We ran r²SCAN+rVV10//rev-vdW-DF2 on the (10-11) surface of WAl5 in P6322 (outer planes as cut: Al/Al/Al/Al at depths of 0.0/0.3/0.6/0.9 Å, number 1 by rising energy of 2 such terminations, which differ deeper down) (remark: not checked against measurements) and found that its specific surface energy (at mid-range chemical potentials) is 1.80 J/m2. When a free-standing (112) film of 8 cation layers cut from tetragonal (P42/nmc) ZrO2 (indexed on a 3.6 × 3.6 × 5.2 Å cell, with 1 × (O added as a peroxide) on each face per 37 Å² cell) is calculated with r²SCAN+rVV10 (remark: not checked against measurements), the deviation of the cation interplanar spacing d_1,2 from its bulk value (planes indexed from the surface, averaged over the two film surfaces) is -14.6 %, the deviation of the cation interplanar spacing d_2,3 from its bulk value (planes indexed from the surface, averaged over the two film surfaces) is 6.3 %, the deviation of the cation interplanar spacing d_3,4 from its bulk value (planes indexed from the surface, averaged over the two film surfaces) is 1.2 % and the deviation of the cation interplanar spacing d_4,5 from its bulk value (planes indexed from the surface, averaged over the two film surfaces) is -2.6 %. When the gas-phase dissociative electron attachment e⁻ + CF3C≡CF → CF3⁻ + C2F (parent molecule: tetrafluoropropyne) is calculated with B2GP-PLYP-D3(BJ)//ωB97X-D3(BJ) (remark: not checked against measurements), the 0 K thermochemical threshold energy is 3.75 eV. When the HfI4/anatase TiO2(101) adsorption system with a bare substrate (0.86 intact molecules per nm²) is calculated with RPBE-D3//r²SCAN+rVV10 (remark: not checked against measurements), the adsorption energy (negative if bound) is -1.64 eV. When an F atom (no bond to the surface; accepting 3 H bonds from N) of reacted hexafluorobutadiene (split into C4HF5 (with H from the slab, on N) and F (with no bond to the surface)) on AlN(0001), with NH2 on three in four of the top Al atoms and NH3 on the rest (coverage 1.00 per nm²) is calculated with PBEsol ΔSCF on r²SCAN+rVV10 geometries (remark: its lab check passed, but had no case like this; the slab has an unscreened polarization field; the slab's own field lowers the top's lines by roughly 0.55 eV against the substrate's; other products may be lower), the BE(F 1s) relative to E_vac of the surface prior to adsorption (single-line experimental calibration) is 686.48 eV. When an O atom (bonded to 3 In and 1 Zn at 2.01 to 2.29 Å) in low-density amorphous InGaZnO4 (5.24 g/cm³) (defect-free quenched configuration #1) is calculated with r²SCAN with semicore states (remark: such values missed their lab check; a learned potential made the glass), the ¹⁷O quadrupole coupling constant (C_Q) is 2.03 MHz. When the reaction Cl* + SiMe3(NMe2) → NMe2* + SiMe3Cl (SiMe3(NMe2) = (dimethylamino)trimethylsilane) on SiO2(101) (α-cristobalite, 4.9 surface Cl/nm²) (supercell area 1.63 nm², p_gas = 10 Pa) is calculated with transition-state theory on rev-vdW-DF2//r²SCAN+rVV10 (remark: this method missed its lab check on sticking probabilities), the common logarithm of the net per-site reaction rate in s⁻¹ at 150 °C, competition from other reactions ignored is -19.6, the common logarithm of the net per-site reaction rate in s⁻¹ at 250 °C, competition from other reactions ignored is -16.5, the common logarithm of the net per-site reaction rate in s⁻¹ at 350 °C, competition from other reactions ignored is -14.4 and the common logarithm of the net per-site reaction rate in s⁻¹ at 450 °C, competition from other reactions ignored is -12.8. We ran LAK on r²SCAN geometries on a Zn atom (bonded to 4 O at 1.89 to 2.04 Å) (the higher in coupling of 2 such) in amorphous 2:1:1 indium-gallium-zinc oxide (defect-free quenched configuration #7) (remark: such values missed their lab check; a learned potential made the glass; the sign means little, as η is near 1) and found that its nuclear quadrupole coupling constant C_Q of ⁶⁷Zn is -15.6 MHz. When an isolated pair of neutral H and Ir atoms (lowest electronic state found, positive if the Ir end is positive) is calculated with scalar-relativistic r²SCAN, the electric dipole moment at an internuclear distance of 0.3 Å is 0.07 D, the electric dipole moment at an internuclear distance of 0.35 Å is 0.12 D, the electric dipole moment at an internuclear distance of 0.4 Å is 0.15 D, the electric dipole moment at an internuclear distance of 0.45 Å is 0.17 D, the electric dipole moment at an internuclear distance of 0.5 Å is 0.19 D and the electric dipole moment at an internuclear distance of 0.6 Å is 0.44 D. When an O atom (bonded to 1 In, 1 Ga and 1 Zn; 2.56 Å from the defect) at interstitial H (charge -1; as H on metal; nearest metals In at 1.8 Å, In at 1.9 Å, Ga at 2.7 Å, Ga at 3.2 Å and In at 3.4 Å) in amorphous In-Ga-Zn oxide (In:Ga:Zn = 2:2:1) is calculated with r²SCAN (remark: such values missed their lab check; a learned potential made the glass; usually not the lowest form at this charge), the ¹⁷O quadrupole coupling constant (C_Q) is 5.74 MHz and the EFG asymmetry parameter η is 0.12. When the gas-phase reaction SiH3(nPr) → SiH3 + nPr is calculated with a collision-limit estimate on r²SCAN-D4//PBE0-D3(BJ) (remark: not checked against measurements), the log10(k∞,max/s⁻¹) at 200 °C is -16.4, the log10(k∞,max/s⁻¹) at 300 °C is -10.2 and the log10(k∞,max/s⁻¹) at 400 °C is -5.9. We ran PBEsol on r²SCAN+rVV10 geometries on the 180° DW on (10-10) in wurtzite-type Al0.574Mg0.213Zr0.213N (IDB*-type inversion domain wall (zigzag), one random occupation of a 216-site cell) (remark: not checked against measurements; the path didn't fully converge) and found that its mean barrier for uniform one-step translation of the domain wall without kinks or nuclei is 207 mJ/m². When the reaction O-H* + SiMe2(NMe2)2 → O-SiMe2(NMe2)* + HNMe2 (SiMe2(NMe2)2 = bis(dimethylamino)dimethylsilane) on a-HfO2 with a surface OH coverage of 6.7 per nm² (in-plane cell area 1.19 nm²) is calculated with HSE06-D3(BJ)//r²SCAN+rVV10 (remark: not checked against measurements; one patch of a glass that a learned potential made), the reaction energy from the separated reactants to the adsorbed products is -1.41 eV. When CH3CH2CH3* dissociation to CH3CH2CH2* + H* at the (0001) surface of cobalt is calculated with harmonic transition-state theory on optB88-vdW//rev-vdW-DF2 (remark: the same calculation in rev-vdW-DF2 missed its lab check on barriers), the log10 k_f(200 °C) in s⁻¹ is 3.2, the log10 k_f(300 °C) in s⁻¹ is 4.7, the log10 k_f(400 °C) in s⁻¹ is 5.8, the log10 of the reverse reaction rate per site in s⁻¹ at unit coverages and 300 °C is 6.6 and the log10 of the reactive uptake coefficient per gas-surface collision at T = 300 °C is -6.8. We ran HSE06-D3(BJ)//r²SCAN+rVV10 on a neutral Pb atom on Si's site in H-terminated Si(001)-(2×1) under −3.0% biaxial strain (A_cell = 2.22 nm²) (remark: r2SCAN+rVV10 missed its lab check) and found that its segregation energy from the ninth atomic layer to the sixth atomic layer (negative if favourable) is -0.01 eV. We ran r²SCAN on an O vacancy (charge +1; the missing O was bonded to 2 In and 1 Ga; nearest metals Ga at 2.0 Å, In at 2.1 Å, In at 2.2 Å, Ga at 3.7 Å and In at 3.7 Å) in amorphous In-Ga-O with In:Ga = 1:1 (remark: not checked against measurements; a learned potential made the glass; this form is never the stable one in HSE06) and found that its RMS field spread σ_B of the whole In, Ga and H EPR hyperfine pattern about its center of gravity is 116.8 mT, its rms width of the whole ESR spectrum from In, Ga and H hyperfine coupling with the dominant nucleus omitted is 64.3 mT and its normalized participation ratio of the spin density (~180-atom cell) is 0.071. When the gas-phase dissociative electron attachment e⁻ + BMe2(NMe2) → BMe(NMe2)⁻ + CH3 is calculated with PBE0-D3(BJ)//ωB97X-D3(BJ) (remark: not checked against measurements), the 0 K thermochemical threshold energy is 4.45 eV. We ran r²SCAN with HSE06 band edges + a polaron self-interaction correction on B on Y's site in YAG (Y3Al5O12) in Ia-3d (remark: the host's gap may be too narrow) and found that its (+1/0) charge transition level above the VBM is 1.63 eV and its (+1/0) charge transition level below the CBM is 4.62 eV. We ran optB88-vdW//PBE0-D3(BJ) on the gas-phase reaction Rh(acac)(cod) → Rh(cod) + acac (acac: acetylacetonate, cod: 1,5-cyclooctadiene) (remark: not checked against measurements) and found that its molar reaction enthalpy at 298 K is 421.0 kJ mol⁻¹. When the reaction N-H* + TiBr4 → N-TiBr3* + HBr on amorphous Si3N4 with surface densities of 4.3 NH2 and 4.3 NH per nm² (in-plane cell area 1.16 nm²) is calculated with optB88-vdW//r²SCAN+rVV10 (remark: not checked against measurements; its edge-sharing tetrahedra may be unusually reactive; one patch of a glass that a learned potential made; the adsorbed by-product has given its proton to another atom; the slab has a lower form), the reaction energy from the separated reactants to the adsorbed products is -1.14 eV and the energy cost of desorbing the volatile by-product is 0.75 eV. When Hf on Al's site paired with one Al vacancy in HfAl in Cmcm is calculated with RPBE + transition-state theory with r²SCAN vibrations (remark: the same calculation in r2SCAN missed its lab check on diffusion in compounds; a lower path may exist), the log10(D_defect,b / cm² s⁻¹) at 300 °C is -20.4. When C2H4* dissociation to CH2CH* + H* at the (111) surface of molybdenum is calculated with harmonic transition-state theory on optB88-vdW//rev-vdW-DF2 (remark: the same calculation in rev-vdW-DF2 missed its lab check on barriers), the log10 k_f(200 °C) in s⁻¹ is 6.2, the log10 k_f(300 °C) in s⁻¹ is 7.4, the log10 k_f(400 °C) in s⁻¹ is 8.2, the log10 of the reverse reaction rate per site in s⁻¹ at unit coverages and 300 °C is 5.7 and the log10 of the reactive uptake coefficient per gas-surface collision at T = 300 °C is 0.0. When SrPt3Al2 in P6/mmm (r2SCAN structure) is calculated with r²SCAN with spin–orbit coupling + Boltzmann transport with a constant mean free path (remark: not checked against measurements), the transverse orbital magnetoresistance Δρ/ρ at Bλ = 100 T nm (averaged over three axes) is 2.3 %, the transverse orbital magnetoresistance Δρ/ρ at Bλ = 1000 T nm (averaged over three axes) is 51 %, the ordinary (orbital) longitudinal magnetoresistance averaged over three axes at a field–mean-free-path product of 100 T nm is 1.1 % and the ordinary (orbital) longitudinal magnetoresistance averaged over three axes at a field–mean-free-path product of 1000 T nm is 22 %. When NH2N(ads) → NHN(ads) + H(ads) on ε-TaN(10-11) (N termination) is calculated with optB88-vdW//rev-vdW-DF2 (remark: the same calculation in rev-vdW-DF2 missed its lab check), the E_a from the adsorbed reactant is 0.98 eV.